{"formula": "Ba2Pt2BCl2", "sg": "I4/mmm", "case": "temperature: 300", "xc": "PET-OMat, anharmonic (SCPH), on a structure that the potential relaxed and DFT didn't", "MLIP-based SCPH lowest static phonon frequency of the superlattice at room temperature [1/cm]": -30, "static frequency of the softest cell-doubling mode at room temperature (SCPH, machine-learned potential) [1/cm]": -30, "σ^A(300 K) from SCPH using an ML potential": 0.35}
{"formula": "(0001)-oriented PdCu5 surface", "sg": "P-6m2", "xc": "DFT (PBE)", "surface energy per unit area [J/m^2]": 1.26}
{"formula": "RbGaO2", "sg": "I-42d", "xc": "r2SCAN meta-GGA", "volume per atom [Å³ per atom]": 16.2}
{"formula": "MgZn5N4", "sg": "Pmmn", "xc": "r2SCAN meta-GGA", "formation enthalpy [eV/atom]": -0.15}
{"formula": "(001)-oriented PdInCl7 surface", "sg": "C2/m", "xc": "r²SCAN+rVV10", "surface energy per unit area [J/m^2]": 0.11}
{"formula": "NdYTe3", "sg": "Cmcm", "case": "H at an interstitial site", "xc": "r2SCAN meta-GGA", "remark": "4f moments left out", "interstitial hydrogen binding energy [eV]": -1.07, "volume occupied by a single inserted H atom [Å^3]": -4.4, "Δμ_tot of the cell upon incorporation of a single H atom [μ_B]": 0.00}
{"formula": "(011)-oriented NaAuSn surface", "sg": "Pnma", "xc": "r2SCAN meta-GGA", "surface energy per unit area [J/m^2]": 0.58}
{"formula": "SiC: 4H-SiC with 1 B and 1 N added, and 1 C removed, structure 85a268", "xc": "Our DFT code (PBEsol)", "energy relative to the initial configuration [eV]": -0.45}
{"formula": "KCaBr3", "sg": "Cmcm", "xc": "r2SCAN meta-GGA", "formation enthalpy [eV/atom]": -2.21}
{"formula": "LaCuAsP", "sg": "P4/nmm", "xc": "DFT (PBEsol)", "theoretical density [g/cm³]": 6.69, "density of states at the Fermi level [per eV per atom]": 0.20}
{"formula": "BaLa4Y5", "sg": "P-6m2", "case": "(0001) surface", "xc": "DFT (PBE)", "surface energy per unit area [J/m^2]": 0.38}
{"formula": "Mg2HfPd2", "sg": "I4/mmm", "case": "(001) surface", "xc": "PET-MAD, on a structure that it relaxed and DFT didn't", "MLIP adsorption energy E_ads of H at the MLIP-relaxed geometry [eV]": -0.09, "CO adsorption energy from relaxation with a machine-learned potential [eV]": -0.87, "adsorption energy difference E_ads(H) − E_ads(CO) from MLIP relaxations [eV]": 0.78}
{"formula": "GaAs:Zn ([Zn] = 10^18.5 cm⁻³, growth temperature 1000 °C, anion share 0)", "xc": "VASP (PBEsol with hybrid band edges)", "base-10 logarithm of the hole concentration per cm³": 18.50, "acceptor level measured from the valence-band edge [eV]": 0.0223, "compensating charge density (log10 of the value in cm⁻³)": 14.89, "chemical potential excess over saturation [eV]": -0.574}
{"formula": "Pd6B", "sg": "C2/c", "xc": "r2SCAN meta-GGA", "calculated bandgap energy [eV]": 0.00}
{"formula": "Hf6CBr12", "sg": "R-3", "xc": "r²SCAN+rVV10", "formation enthalpy [eV/atom]": -1.42}
{"formula": "(110)-oriented SrGa4 surface", "sg": "I4/mmm", "xc": "r2SCAN meta-GGA", "vacuum work function [eV]": 3.66}